First-principles data

Bi2Sb2Se3Te3 [C2/m] by HSE06@PBE (remark: doubtful: the step to a band edge, which was taken from another method's bands, may not hold here) -> calculated band gap Eg 0.00 eV
WSSe [P-6m2, #187], neutral tungsten monovacancy (V_{W}) (next to 6 S), 24 atoms per supercell, pure elements as reference by LDA (remark: doubtful: it includes the strain energy of another functional's geometry) -> ΔEf 6.46 eV
Fe2Ni3 [Immm] by EAM (force field) (remark: without LO-TO splitting) -> highest phonon wavenumber at q = 0 (without LO–TO splitting) 289 cm^-1
AlGa2P3 [P3m1, #156], silicon at the gallium position (Si_{Ga}) (site 2 of 2), x_Si = 12.5% by r2SCAN+D3(BJ) (remark: doubtful) -> net μ_spin per cell 0.227 μ_B, maximum atom-resolved spin moment 0.023 μ_B